Computed values

Q: What does SevenNet-0 (machine-learned potential) give for a V<sub>Pd</sub><sup>×</sup> center in In<sub>7</sub>Pd<sub>2</sub>Ca in I4/mmm, no. 139 (30-atom cell, from the pure elements)?
A: The defect formation energy is 1.40 eV.

Task: estimate the PET-OMat-S (machine-learned potential) result for a C<sub>i</sub><sup>×</sup> center in Rh<sub>9</sub>Y<sub>2</sub>Ca in C2/m, no. 12 (36-atom cell, from the pure elements).
Answer: defect formation energy 1.33 eV

Q: What does r2SCAN give for a V<sub>Ga</sub><sup>×</sup> center in AlGa<sub>2</sub>In<sub>3</sub>As<sub>6</sub> in Pmm2, no. 25 (24-atom cell, from the pure elements) (remark: doubtful)?
A: The defect formation energy is 3.71 eV.

Task: estimate the PBEsol result for a V<sub>Ga</sub><sup>×</sup> center (10-fold site) in Al<sub>2</sub>Ga<sub>4</sub>Ag<sub>2</sub>Mg<sub>3</sub> in P-3m1, no. 164 (44-atom cell, from the pure elements) (remark: doubtful).
Answer: defect formation energy 0.30 eV

Q: What does HSE06 give for a P<sub>Al</sub><sup>×</sup> center (site 4 of 5) in Al<sub>5</sub>InP<sub>3</sub>Sb<sub>3</sub> in P3m1, no. 156 (48-atom cell, from the pure elements) (remark: doubtful: it includes the strain energy of another functional's geometry)?
A: The defect formation energy is 2.46 eV.

Q: What does r2SCAN give for a Sb<sub>i</sub><sup>×</sup> center in Rh<sub>4</sub>ZrLa<sub>2</sub>Sb<sub>3</sub> in P-4m2, no. 115 (30-atom cell, from the pure elements)?
A: The defect formation energy is 2.83 eV.

Task: estimate the PET-OMat-S (machine-learned potential) result for a K<sub>i</sub><sup>×</sup> center in PdK<sub>5</sub>O<sub>2</sub>Br in P4/mmm, no. 123 (36-atom cell, from the pure elements).
Answer: defect formation energy 0.91 eV

Q: What does r2SCAN give for a P<sub>i</sub><sup>×</sup> center in Pt<sub>6</sub>Y<sub>2</sub>P in C2/m, no. 12 (36-atom cell, from the pure elements)?
A: The defect formation energy is 1.40 eV.

Task: estimate the mBEEF result for a Cu<sub>i</sub><sup>×</sup> center in Cd<sub>6</sub>SSe<sub>2</sub>Te<sub>3</sub> in Pmm2, no. 25 (24-atom cell, from the pure elements) (remark: doubtful: it includes the strain energy of another functional's geometry).
Answer: defect formation energy 1.94 eV

Task: estimate the r2SCAN+rVV10 result for a neutral Hf vacancy (site 2 of 2) in Hf2WIrO8 in Cmm2 (24-atom cell, from the pure elements) (remark: doubtful: it includes the strain energy of another functional's geometry).
Answer: defect formation energy 8.80 eV

Task: estimate the TM result for a V<sub>Ca</sub><sup>×</sup> center (next to 7 Ag, 1 Bi and 6 Ca) in BiAg<sub>3</sub>Ca<sub>4</sub> in R-3m, no. 166 (32-atom cell, from the pure elements) (remark: doubtful: it includes the strain energy of another functional's geometry).
Answer: defect formation energy 1.92 eV

Task: estimate the r2SCAN-L result for a V<sub>Pt</sub><sup>×</sup> center (8-fold site) in Al<sub>4</sub>NiPt<sub>3</sub> in P4/mmm, no. 123 (32-atom cell, from the pure elements) (remark: doubtful: it includes the strain energy of another functional's geometry).
Answer: defect formation energy 1.13 eV

Q: What does HSE06 give for a F<sub>i</sub><sup>×</sup> center in HgAcO<sub>6</sub>I in P312, no. 149 (27-atom cell, from the pure elements) (remark: doubtful: it includes the strain energy of another functional's geometry)?
A: The defect formation energy is 0.03 eV.

Q: What does PET-OMAD-S (machine-learned potential) give for a V<sub>Sn</sub><sup>×</sup> center (site 3 of 5) in Sn<sub>5</sub>Ni<sub>5</sub>Zr<sub>4</sub>Sc in R3m, no. 160 (45-atom cell, from the pure elements)?
A: The defect formation energy is 4.82 eV.

Task: estimate the PBEsol result for a neutral Ru-on-Nb antisite in TiNbRu6 in P4/mmm (32-atom cell, from the pure elements).
Answer: defect formation energy 0.96 eV

Task: estimate the OFR2 result for a Ga<sub>Ag</sub><sup>×</sup> center in GaAg<sub>2</sub>Mg<sub>6</sub> in P-3m1, no. 164 (36-atom cell, from the pure elements) (remark: doubtful: it includes the strain energy of another functional's geometry).
Answer: defect formation energy 0.24 eV

Q: What does GAM give for a V<sub>Rh</sub><sup>×</sup> center in Zn<sub>3</sub>Rh<sub>2</sub>Y in P6/mmm, no. 191 (36-atom cell, from the pure elements) (remark: doubtful: it includes the strain energy of another functional's geometry)?
A: The defect formation energy is 1.72 eV.

Task: estimate the PBEsol result for a V<sub>Mo</sub><sup>×</sup> center in Al<sub>4</sub>Ni<sub>2</sub>MoNb in P-4m2, no. 115 (32-atom cell, from the pure elements).
Answer: defect formation energy 0.73 eV

Q: What does PET-OMAD-S (machine-learned potential) give for a V<sub>Ge</sub><sup>×</sup> center (5-fold site) in ordered LaPd<sub>2</sub>Ge<sub>1.5</sub>Si<sub>0.5</sub> in P-4m2, no. 115 (30-atom cell, from the pure elements)?
A: The defect formation energy is 2.20 eV.

Q: What does MS0 give for a Cd<sub>i</sub><sup>×</sup> center in ordered CdS<sub>0.5</sub>Se<sub>0.5</sub> in I4<sub>1</sub>/amd, no. 141 (32-atom cell, from the pure elements) (remark: doubtful: it includes the strain energy of another functional's geometry)?
A: The defect formation energy is 1.93 eV.

Q: What does SevenNet-0 (machine-learned potential) give for a Cl<sub>i</sub><sup>×</sup> center in ordered Rb<sub>0.5</sub>K<sub>0.5</sub>TlCl<sub>2</sub> in P2/m, no. 10 (32-atom cell, from the pure elements)?
A: The defect formation energy is -0.34 eV.

Task: estimate the HSE06 result for a V<sub>Sn</sub><sup>×</sup> center (site 1 of 2) in GeSi<sub>3</sub>C<sub>3</sub>Sn in P3m1, no. 156 (48-atom cell, from the pure elements) (remark: doubtful: it includes the strain energy of another functional's geometry).
Answer: defect formation energy 4.49 eV

Q: What does HSE06 give for a neutral Li vacancy in Li3SrNb4O12 in Im-3 (40-atom cell, from the pure elements) (remark: doubtful: it includes the strain energy of another functional's geometry)?
A: The defect formation energy is 1.87 eV.

Task: estimate the HSE06 result for a V<sub>Ru</sub><sup>×</sup> center (site 1 of 2) in Al<sub>9</sub>NiRu<sub>2</sub>Ti<sub>4</sub> in P4mm, no. 99 (32-atom cell, from the pure elements) (remark: doubtful: it includes the strain energy of another functional's geometry).
Answer: defect formation energy 1.86 eV

Task: estimate the HSE06 result for a Se<sub>Pb</sub><sup>×</sup> center (next to 4 Se and 2 Te) in ordered PbSe<sub>0.75</sub>Te<sub>0.25</sub> in Cmmm, no. 65 (32-atom cell, from the pure elements) (remark: doubtful: it includes the strain energy of another functional's geometry).
Answer: defect formation energy 2.09 eV

Q: What does r2SCAN+SOC give for an Y<sub>i</sub><sup>×</sup> center in Pd<sub>5</sub>YTe in P4/mmm, no. 123 (28-atom cell, from the pure elements)?
A: The defect formation energy is -0.73 eV.

Task: estimate the HSE06 result for a V<sub>Nb</sub><sup>×</sup> center in IrNbTa<sub>2</sub> in P4<sub>2</sub>/mmc, no. 131 (32-atom cell, from the pure elements) (remark: doubtful: it includes the strain energy of another functional's geometry).
Answer: defect formation energy 3.98 eV

Q: What does LDA give for a neutral K-on-Rb antisite (site 1 of 3) in Rb3KAg2P2 in Pm (32-atom cell, from the pure elements) (remark: doubtful: it includes the strain energy of another functional's geometry)?
A: The defect formation energy is 0.01 eV.

Q: What does r2SCAN+rVV10 give for a V<sub>Cr</sub><sup>×</sup> center in Cr<sub>4</sub>MoNb in F-43m, no. 216 (24-atom cell, from the pure elements)?
A: The defect formation energy is 2.14 eV.

Q: What does r2SCAN give for a neutral Mg-on-La antisite in Mg6LaCu2 in P4/mmm (72-atom cell, from the pure elements)?
A: The defect formation energy is 1.46 eV.

Task: estimate the MS-PBEl result for a neutral In vacancy in Mg4Ag3In in P4/mmm (64-atom cell, from the pure elements) (remark: doubtful: it includes the strain energy of another functional's geometry).
Answer: defect formation energy 0.45 eV

Q: What does PBEsol give for a Sc<sub>Ga</sub><sup>×</sup> center (next to 2 Co, 7 Ga and 2 Sc) in Ga<sub>10</sub>NiCoSc<sub>2</sub> in P4/mmm, no. 123 (28-atom cell, from the pure elements)?
A: The defect formation energy is 0.04 eV.